Simulation summary

[rev-vdW-DF2] clean W(110), ordered monolayer of the carboxylic acid C13H23F3O2 (R-COOH → RCOO* + ½ H2, R = 12,12,12-trifluorododecyl), 4.72 molecules per nm², 1 per cell (remark: this kind of calculation missed its lab check; such tilts were far too large; a carboxylate has bent over, and binds through its carbon too): θ_tilt of the chains (vs surface normal) = 35 deg
[rev-vdW-DF2] clean AlN(10-10) surface, ordered monolayer of the phosphonic acid C6H7O3P (R-PO(OH)2 → RPO3H* + H*, R = phenyl, H* on a surface anion), 3.24 molecules per nm², 1 per cell (remark: this kind of calculation missed its lab check; such tilts were far too large; protons moved, so the layer isn't quite the equation's product): θ_tilt of the chains (vs surface normal) = 27 deg
[rev-vdW-DF2] bare Rh(111), ordered monolayer of the carboxylic acid C7HF5O2 (R-COOH → RCOO* + ½ H2, R = pentafluorophenyl), 2.68 molecules per nm², 1 per cell (remark: this kind of calculation missed its lab check; such tilts were far too large): θ_tilt of the chains (vs surface normal) = 1 deg
[rev-vdW-DF2] clean monoclinic WO₃(001), ordered monolayer of the phosphonic acid C6H6F9O3P (R-PO(OH)2 → RPO3H* + H*, R = 1H,1H,2H,2H-perfluorohexyl, H* on a surface anion), 1.84 molecules per nm², 1 per cell (remark: this kind of calculation missed its lab check; such tilts were far too large; protons moved, so the layer isn't quite the equation's product): θ_tilt of the chains (vs surface normal) = 74 deg
[rev-vdW-DF2] clean Ir(111), ordered monolayer of the carboxylic acid C7HF5O2 (R-COOH → RCOO* + ½ H2, R = pentafluorophenyl), 2.62 molecules per nm², 1 per cell (remark: this kind of calculation missed its lab check; such tilts were far too large): θ_tilt of the chains (vs surface normal) = 0.0 deg
[rev-vdW-DF2] clean TiC(100) surface, ordered monolayer of the carboxylic acid C9H18O2 (R-COOH → RCOO* + ½ H2, R = octyl), 3.57 molecules per nm², 1 per cell (remark: this kind of calculation missed its lab check; such tilts were far too large): θ_tilt of the chains (vs surface normal) = 51 deg